When a neutral B atom on Ga's site in N-adatom 2×2 surface of GaN(0001), covered with H (surface supercell of 1.05 nm²) is calculated with ωB97M-V//r2SCAN+rVV10 (remark: r2SCAN+rVV10 missed its lab check), the segregation energy from the fifth atomic layer to the top atomic layer (a covered site) (negative if favourable) is -0.56 eV and the segregation energy from the fifth atomic layer to the third atomic layer (negative if favourable) is -0.23 eV. When a neutral Ga atom on Al's site in H-covered AlN(0001)-2×2 with N adatoms (simulation cell of area 1.00 nm²) is calculated with rev-vdW-DF2//r2SCAN+rVV10 (remark: r2SCAN+rVV10 missed its lab check), the segregation energy from the fifth atomic layer to the top atomic layer (a covered site) (negative if favourable) is -0.39 eV, the segregation energy from the fifth atomic layer to the top atomic layer (a site that bears an adatom) (negative if favourable) is -0.21 eV and the segregation energy from the fifth atomic layer to the third atomic layer (negative if favourable) is -0.24 eV.